Calculated properties

rev-vdW-DF2 predicts that HN(CH3)2 adsorbed on Si-terminated hexagonal MoSi2(10-11) has a d(N_ads–Si_surf), shortest of 2.04 Å and a largest C-N bond length inside the adsorbate of 1.49 Å.
rev-vdW-DF2 predicts that SiCl3N(CH3)2(ads) on IrSi(011) (b < a < c setting) with outermost Si layer has a d(N_ads–Si_surf), shortest of 2.15 Å, a C–N bond length in the adsorbate of 1.50 Å, a N–Si bond length in the adsorbate of 1.80 Å and a largest Si-Cl bond length inside the adsorbate of 2.05 Å.
rev-vdW-DF2 predicts that CH3C(CH3)N adsorbed on Co/Si-terminated CoSi(100) has a d(N_ads–Si_surf), shortest of 1.79 Å, a d(N_ads–Co_surf), shortest of 1.95 Å, an adsorbate C–C bond length of 1.50 Å and a C–N bond length in the adsorbate of 1.29 Å.
rev-vdW-DF2 gives Hdmap adsorbed on Ni/Si-terminated NiSi(111) (Hdmap: 1-dimethylamino-2-propanol) a d(N_ads–Si_surf), shortest of 2.08 Å, an adsorbate C–C bond length of 1.52 Å, a C–O bond length in the adsorbate of 1.44 Å and a largest C-N bond length inside the adsorbate of 1.51 Å.